Computed values

Within LAK on r2SCAN geometries, tetragonal SnO2 (P42/mnm) doped with 8.6×10²⁰ cm⁻³ Ta (3.12% of the Sn sites) (periodically repeated neutral dopants, lattice constants fixed at the undoped r2SCAN values, no SOC) (remark: the same calculation in HSE06 missed its lab check) is found to have a computed band gap change of the undoped host at the same electron concentration in a jellium background of -0.001 eV, an absorption-edge blueshift for the pristine host with as many added electrons and a uniform compensating background of 1.239 eV, a m*_opt (undoped host + jellium, same electron concentration) of 0.381 m_0 and an unscreened free-carrier plasma energy of the undoped crystal with as many electrons and a uniform neutralising background of 1.77 eV.

an O vacancy with added H near the interface of amorphous SiO2 on amorphous InGaZnO4 (0.3 Å into the amorphous SiO2 from interface 1) was studied in HSE06 (remark: one site in one model; a nearby site is lower; a lower state of another sort isn't counted; the passivant doesn't stay bonded at the defect; binding against interstitial H probably comes from the glass's unlike sites, not an attraction; its depth differs with its charge; not checked against measurements), where its H dissociation energy to interstitial H 4.1 Å into a-SiO2, EF at mid-gap of a-InGaZnO4 equals 0.44 eV.

A surface Ir atom (bonded to O and 9 Ir, and to I of the adsorbate; 1.1 Å below the adsorbate-free surface's top heavy atom; one of 3 alike) beside intact adsorbed HfI4 on Ir(111) surface with a 1/4 ML (2×2) oxygen overlayer in fcc hollow sites (at a coverage of 0.98/nm²) was studied in r2SCAN on r2SCAN+rVV10 geometries (remark: partly dissociated, with a bond stretched by over 18%; at best metastable, as a reacted form is lower; a bond of the surface opens), where its ground-state Bader charge of Ir equals 0.21 e, its Ir Bader charge (core-hole state, incl. hole charge) equals 0.04 e and its spread of the Ir 4f7/2 initial-state shifts across like atoms (highest minus lowest) equals 0.08 eV.

Within HSE06-D3(BJ)//r2SCAN+rVV10, the reaction Si* + F* + H(Me2amd)(g) → Si(Me2amd)* + HF(g) (Me2amd = N,N'-dimethylacetamidinate) at a top Si atom (originally bonded to 3 O and 1 F) on amorphous SiO2 with 4.1 F per nm² (1.45 nm² cell) (remark: not checked against measurements; a state may be metastable; one patch of a glass that a learned potential made) is found to have a reaction energy of the ligand uptake step of 0.36 eV.